At the rev-vdW-DF2 level, CHCHCCCH* → CHCHCCC* + H* on Ni/Si-terminated NiSi(111) shows a transition-state C–H bond length for the bond being broken of 1.49 Å, an absolute value of the transition-state imaginary frequency, frozen slab of 1270 cm^-1, a Bader charge on the adsorbate in the transition state (net) of -3.03 e and an E_ZPE(TS) − E_ZPE(IS) of -0.15 eV.
At the rev-vdW-DF2 level, CH₃C(C)CH₂* → CH₂C(C)CH₂* + H* on the Mo/N-terminated β-Mo₂N(001) surface shows a transition-state C–H bond length for the bond being broken of 1.54 Å, an absolute value of the transition-state imaginary frequency, frozen slab of 965 cm^-1, a Bader charge on the adsorbate in the transition state (net) of -1.33 e and an E_ZPE(TS) − E_ZPE(IS) of -0.14 eV.
According to rev-vdW-DF2, the reaction CH3C(O)CHC(CH2)O* + O* → CH2C(O)CHC(CH2)O* + OH* on Mo(321) has a transition-state C–H bond length for the bond being broken of 1.52 Å, a TS H···O distance (bond formation) of 1.15 Å, an absolute value of the transition-state imaginary frequency, frozen slab of 1121 cm^-1, a Bader charge on the adsorbate in the transition state (net) of -2.45 e and an E_ZPE(TS) − E_ZPE(IS) of -0.12 eV.
According to rev-vdW-DF2, the reaction CH₂C(CH₂)CH₂O* + O* → CH₂C(CH₂)CHO* + OH* on the Ru(101̄1) surface has a transition-state C–H bond length for the bond being broken of 1.33 Å, a TS H···O distance (bond formation) of 1.23 Å, an absolute value of the transition-state imaginary frequency, frozen slab of 1309 cm^-1, a Bader charge on the adsorbate in the transition state (net) of -1.40 e and an E_ZPE(TS) − E_ZPE(IS) of -0.17 eV.
At the rev-vdW-DF2 level, the loss of one H atom from adsorbed CH₃CH to the Ni(111) surface, leaving CH₂CH* and H* shows a transition-state C–H bond length for the bond being broken of 1.52 Å, an absolute value of the transition-state imaginary frequency, frozen slab of 922 cm^-1, a Bader charge on the adsorbate in the transition state (net) of -0.38 e and an E_ZPE(TS) − E_ZPE(IS) of -0.14 eV.
According to rev-vdW-DF2, the reaction RhCp(CO)2* → Rh(cyclo[CCHCHCHCH])(CO)2* + H* on Rh(111) precovered with 10.2 O per nm² (1.57 nm² cell) has a transition-state C–H bond length for the bond being broken of 1.65 Å, an absolute value of the transition-state imaginary frequency, frozen slab of 762 cm^-1, a Bader charge on the adsorbate in the transition state (net) of 0.24 e and an E_ZPE(TS) − E_ZPE(IS) of -0.17 eV.
At the rev-vdW-DF2 level, the reaction CH2CHCH2* → CH2CCH2* + H* on Al-terminated θ-CuAl2(001) shows a transition-state C–H bond length for the bond being broken of 1.62 Å, an absolute value of the transition-state imaginary frequency, frozen slab of 751 cm^-1, a Bader charge on the adsorbate in the transition state (net) of -2.25 e and an E_ZPE(TS) − E_ZPE(IS) of -0.16 eV.
According to rev-vdW-DF2, the reaction CH2OH* → CHOH* + H* on W(110) has a transition-state C–H bond length for the bond being broken of 1.58 Å, an absolute value of the transition-state imaginary frequency, frozen slab of 1018 cm^-1, a Bader charge on the adsorbate in the transition state (net) of -0.82 e and an E_ZPE(TS) − E_ZPE(IS) of -0.12 eV.
At the rev-vdW-DF2 level, CH₃CH₂CH₂* dissociation into CH₃CHCH₂* and H* on the Si-terminated C49-TiSi₂(021) surface (a < c < b) shows a transition-state C–H bond length for the bond being broken of 1.92 Å, an absolute value of the transition-state imaginary frequency, frozen slab of 449 cm^-1, a Bader charge on the adsorbate in the transition state (net) of -1.36 e and an E_ZPE(TS) − E_ZPE(IS) of -0.20 eV.
According to rev-vdW-DF2, CH₃CCCCH₂* → CH₂CCCCH₂* + H* on Co/Si-terminated CoSi₂(110) has a transition-state C–H bond length for the bond being broken of 1.72 Å, an absolute value of the transition-state imaginary frequency, frozen slab of 827 cm^-1, a Bader charge on the adsorbate in the transition state (net) of -2.20 e and an E_ZPE(TS) − E_ZPE(IS) of -0.15 eV.
According to rev-vdW-DF2, dissociation of adsorbed cyclo[C(CH₃)CH₂CH₂CH₂CH] into cyclo[C(CH₃)CH₂CH₂CHCH]* and H* on Ir(111) has a transition-state C–H bond length for the bond being broken of 1.50 Å, an absolute value of the transition-state imaginary frequency, frozen slab of 691 cm^-1, a Bader charge on the adsorbate in the transition state (net) of -0.03 e and an E_ZPE(TS) − E_ZPE(IS) of -0.13 eV.
At the rev-vdW-DF2 level, surface decomposition of CH₃CCH* to CH₂CCH* + H* on the Si termination of TaSi₂(101̄2) shows a transition-state C–H bond length for the bond being broken of 1.66 Å, an absolute value of the transition-state imaginary frequency, frozen slab of 736 cm^-1, a Bader charge on the adsorbate in the transition state (net) of -1.99 e and an E_ZPE(TS) − E_ZPE(IS) of -0.17 eV.
According to rev-vdW-DF2, CH₃CHCHC* → CH₂CHCHC* + H* on Al/Sc-terminated Al₃Sc(111) has a transition-state C–H bond length for the bond being broken of 1.68 Å, an absolute value of the transition-state imaginary frequency, frozen slab of 789 cm^-1, a Bader charge on the adsorbate in the transition state (net) of -2.37 e and an E_ZPE(TS) − E_ZPE(IS) of -0.15 eV.
At the rev-vdW-DF2 level, the loss of one H atom from adsorbed CH₃CH₂C(O)CCHCHCH to the Co(0001) surface, leaving CH₃CH₂C(O)CCHCHC* and H* shows a transition-state C–H bond length for the bond being broken of 1.66 Å, an absolute value of the transition-state imaginary frequency, frozen slab of 758 cm^-1, a Bader charge on the adsorbate in the transition state (net) of -1.40 e and an E_ZPE(TS) − E_ZPE(IS) of -0.12 eV.
According to rev-vdW-DF2, the reaction Ti(C6H6)2* → Ti(cyclo[CCHCHCHCHCH])(C6H6)* + H* on Al-terminated γ-TiAl(110) (remark: the barrier may be too low, as DFT didn't follow the whole path) has a transition-state C–H bond length for the bond being broken of 1.53 Å, an absolute value of the transition-state imaginary frequency, frozen slab of 866 cm^-1, a Bader charge on the adsorbate in the transition state (net) of -0.49 e and an E_ZPE(TS) − E_ZPE(IS) of -0.15 eV.
According to rev-vdW-DF2, the reaction Cu(dmap)2* + O* → Cu(CH3N(CH3)CH2C(CH3)O)(dmap)* + OH* on Cu(111) (dmap: 1-dimethylamino-2-propoxide) has a transition-state C–H bond length for the bond being broken of 1.45 Å, a TS H···O distance (bond formation) of 1.15 Å, an absolute value of the transition-state imaginary frequency, frozen slab of 1077 cm^-1, a Bader charge on the adsorbate in the transition state (net) of -0.97 e and an E_ZPE(TS) − E_ZPE(IS) of -0.19 eV.
At the rev-vdW-DF2 level, the reaction CH3O* → HCHO* + H* on Al/Ni-terminated NiAl(110) shows a transition-state C–H bond length for the bond being broken of 1.56 Å, an absolute value of the transition-state imaginary frequency, frozen slab of 976 cm^-1, a Bader charge on the adsorbate in the transition state (net) of -1.11 e and an E_ZPE(TS) − E_ZPE(IS) of -0.16 eV.
At the rev-vdW-DF2 level, CH₃CH₂CH₂* → CH₃CHCH₂* + H* on Al/Rh-terminated RhAl(110) shows a transition-state C–H bond length for the bond being broken of 1.35 Å, an absolute value of the transition-state imaginary frequency, frozen slab of 294 cm^-1, a Bader charge on the adsorbate in the transition state (net) of -0.12 e and an E_ZPE(TS) − E_ZPE(IS) of -0.11 eV.